Calculated properties

freestanding (010) film of orthorhombic TiO₂ (brookite, space group Pbca) with a thickness of 6 cation layers, Miller indices referred to a 9.2 × 5.4 × 5.1 Å cell, 5 H₂O adsorbed per 47 Å² surface cell on each side | r²SCAN on r²SCAN+rVV10 geometries (remark: not checked against measurements; some molecules are loosely bound and turn easily; sensitive to the arrangement of H) | magnitude of the difference between its faces' vacuum levels: 0.00 eV
free-standing (001) slab of tetragonal (P42/nmc) HfO₂ with 6 cation layers, Miller indices referred to a 3.6 × 3.6 × 5.2 Å cell, 4 H₂O adsorbed per 25 Å² surface cell on each side | LDA on r²SCAN+rVV10 geometries (remark: not checked against measurements; it may have no barrier to the lower form; some molecules are loosely bound and turn easily; sensitive to the arrangement of H; only metastable) | magnitude of the difference between its faces' vacuum levels: 0.01 eV
free-standing (112) slab of tetragonal (P42/nmc) Hf₀.₅Zr₀.₅O₂ with 8 cation layers, uncapped, strained -1.5% along both in-plane axes, Hf and Zr each occupying every other cation plane, face indexed on a 3.6 × 3.6 × 5.2 Å lattice | r²SCAN on r²SCAN+rVV10 geometries (remark: not checked against measurements) | magnitude of the difference between its faces' vacuum levels: 0.01 eV